We ran PBEsol on rescaled r2SCAN geometries on an isolated 0.64 nm thick (110) slab of Ir-Al compound IrAl (Pm-3m) (3 ML thick) (remark: this method missed its lab check on elements' work functions) and found that its workfunction ϕ is 5.12 eV.

We ran GGA-PBEsol on V randomly substituted for Si in vanadium silicide VSi2 (P6222) (Si-site fraction 9%, overall site fraction 5.8/100) and found that its atomic RMSD from ideal lattice sites is 0.06 Å and its largest principal strain against the perfect crystal at equal volume (in any cell, uncertain by up to 2 points) is 0.8 %.

When the reaction Si3H8* + Br* → SiH3SiH2SiH2* + HBr* on Si-terminated ZrSi2(021) (axes c < a < b) is calculated with r2SCAN+rVV10//rev-vdW-DF2 (remark: not checked against measurements; a pose with a barely broken bond is lower), the ΔE_r (each adsorbed species calculated separately) is 0.63 eV.

When an O atom (bonded to 2 Ga and 1 Zn at 1.84 to 1.92 Å) in low-density amorphous InGaZnO4 (5.24 g/cm³) (defect-free, melt-quenched sample 4) is calculated with HSE06 on r2SCAN geometries (remark: such values missed their lab check; a learned potential made the glass), the electric quadrupole coupling constant C_Q of the O-17 nucleus is 5.51 MHz.